HSE06 hybrid DFT run on (111̄) monoclinic scandium oxyfluoride surface (space group #14), F termination above O, from the bulk band edges finished: conduction band minimum below the vacuum level = 1.53 eV
r2SCAN meta-GGA run on MgBeO2 (space group Pna21), (110) surface, ending in BeO over BeO, from the bulk band edges finished: conduction band minimum below the vacuum level = 2.20 eV